{"compound": "Cu2MgTiTe4", "space_group": "P-42m", "method": "r²SCAN+rVV10", "elastic shear modulus [GPa]": 15, "E-modulus [GPa]": 39}
{"compound": "hexagonal sodium silver scandium oxide (NaAgSc2O4)", "space_group": "P6_3/mmc, no. 194", "method": "r²SCAN+rVV10", "ρ [g/cm3]": 4.71, "energy above the lowest-energy combination of other phases [meV atom⁻¹]": 1, "cohesive energy per atom [eV atom⁻¹]": 5.86}
{"compound": "orthorhombic Gd3NO5Zr(100) surface", "space_group": "Cmc2_1, no. 36", "method": "r²SCAN", "surface energy γ [J m⁻²]": 1.09}
{"compound": "tetragonal ordered GaSb0.5P0.5", "space_group": "I-42d, no. 122", "method": "HSE", "enthalpy of formation [eV atom⁻¹]": -0.35}
{"compound": "tetragonal AsBaFZn", "space_group": "P4/nmm, no. 129", "method": "HSE", "theoretical minimum direct energy gap [eV]": 1.00, "theoretical band gap in the presence of spin-orbit coupling [eV]": 0.88}
{"compound": "trigonal Pb6Ra3Se7Te2", "space_group": "P-31m, no. 162", "method": "r²SCAN+rVV10", "enthalpy of formation [eV atom⁻¹]": -1.12}
{"compound": "NbS2Cl2", "space_group": "C2/m", "method": "optB86b-vdW", "enthalpy of formation [eV atom⁻¹]": -1.20}
{"compound": "rhombohedral Cu2I2Te3", "space_group": "R-3m, no. 166", "method": "r²SCAN+rVV10", "ρ [g/cm3]": 5.88, "energy above the lowest-energy combination of other phases [meV atom⁻¹]": 73, "cohesive energy per atom [eV atom⁻¹]": 2.74}